DFT results

La2Cd2Ge in Cmcm (uniaxial strain ε = +1.5% along [100]) was studied in r2SCAN, where its lattice constant a equals 4.365 Å, its lattice constant b equals 28.46 Å, its lattice constant c equals 4.605 Å, its density equals 6.677 g/cm³, its mean distance to the nearest neighbour equals 2.962 Å and its shortest distance from Cd to its first shell of neighbours equals 2.731 Å.
laitakarite (Bi4Se3) in R-3m (+1.2% uniaxial strain along [11-20]) was studied in r²SCAN+D3(BJ), where its lattice constant a equals 4.271 Å, its lattice constant c equals 40.54 Å, its density equals 8.283 g/cm³, its mean distance to the nearest neighbour equals 2.944 Å, its shortest distance from Bi to its first shell of neighbours equals 2.881 Å and its longest distance from Bi to its first shell of neighbours equals 3.090 Å. In the lab, unstrained Bi4Se3 (laitakarite type, R-3m) shows a = 4.27, c = 39.97 Å.